Q: What does HSE06 give for N on O's site near the interface of amorphous Al2O3 on amorphous InGaZnO4 (0.6 Å into the amorphous InGaZnO4 from interface 2, at a site bonded to 1 Al + 1 Ga + 1 In, Fermi level at the VBM of amorphous InGaZnO4, against N2 molecules and O2 molecules) (remark: one site in one model; not checked against measurements)?
A: The formation energy (charge 0) is 4.80 eV and the formation energy (charge -1) is 7.06 eV.

Task: estimate the r2SCAN with a full core hole result for an O atom (neighbours Ga at 1.76 Å (which has 4 O), Ga at 1.77 Å (4 O); 3.58 Å from the defect) at an O vacancy (charge +2; the missing O was bonded to 3 Ga and 1 Zn; nearest metals Ga at 2.4 Å, Ga at 2.4 Å, Ga at 2.5 Å, Zn at 2.7 Å and Zn at 3.0 Å) in amorphous gallium-zinc oxide (2:1 Ga:Zn) (broadening width 1 eV, energies corrected to reproduce the experimental peak in ZnO) (remark: not checked against measurements; a learned potential made the glass; includes a lasting rearrangement of the glass).
Answer: peak cross-section of the O K-edge absorption (1st of 3 peaks) 0.95 Mb, peak cross-section of the O K-edge absorption (2nd of 3 peaks) 0.83 Mb and peak cross-section of the O K-edge absorption (3rd of 3 peaks) 0.45 Mb

Q: What does DD-r2SCAN give for the B$_\text{Si}$-P$_\text{Si}$ associate in α-quartz O$_{2}$Si in P3$_{2}$21 (net magnetization 1 μB (q = +1), 0 μB (q = 0), metastable geometry for q = 0)?
A: The mass-weighted displacement ΔQ between the charge states (+1/0) is 4.05 amu^½ Å and the largest displacement of an atom between the charge states (+1/0) is 0.59 Å.

Task: estimate the r2SCAN result for Be$_\text{i}$ migration in CNb in Fm$\bar{3}$m (remark: not checked against measurements).
Answer: migration barrier (in all three dimensions) 2.12 eV and solution energy at the highest saddle (against bulk Be) 5.00 eV

Task: estimate the r2SCAN result for a free-standing 1.28 nm diameter [001] nanowire of Si$_{2}$Ti in Fddd (bulk cell with a < b < c, repeat unit: Ti$_{26}$Si$_{52}$, 78 atoms, 300 K, transport direction: wire axis, site-projected in atomic spheres) (remark: partly reconstructed from the ideal cut; magnetic here, unlike the bulk, perhaps spuriously; functionals differ widely on its moments).
Answer: share of the ballistic conductance (on the undercoordinated atoms) 75.0 %

Q: What does LAK on r2SCAN geometries give for a Ga atom (bonded to 4 O; 2.38 Å from the defect) at interstitial H (charge -1; as a hydroxyl; nearest metals Ga at 2.4 Å, Ga at 2.5 Å, Ga at 2.8 Å, In at 2.9 Å and In at 3.2 Å) in amorphous indium-gallium oxide (1:2 In:Ga) (remark: such values missed their lab check; a learned potential made the glass; metals trap two of the electrons, and in HSE06 such forms are almost never as stable as charge +1; includes a lasting rearrangement of the glass)?
A: The quadrupole coupling C_Q of ⁷¹Ga is 14.0 MHz.

Q: What does LAK with a full core hole on r2SCAN geometries give for the mean spectrum of 8 random O atoms in amorphous 5:1:6 indium-gallium-zinc oxide (pristine, quenched model 5, 1 eV broadening, energies calibrated against the measured ZnO peak) (remark: not checked against measurements; a learned potential made the glass)?
A: The peak cross-section of the O K-edge absorption (1st of 2 peaks) is 0.82 Mb and the peak cross-section of the O K-edge absorption (2nd of 2 peaks) is 0.74 Mb.

Task: estimate the r2SCAN result for the Gd$_\text{Hf}$ defect in HfO$_{4}$Zr in P2$_{1}$ (alloy with ordered site occupancies).
Answer: Bader charge of the Gd atom (defect charge +1) 2.19 e and Bader charge of the Gd atom (defect charge -1) 2.20 e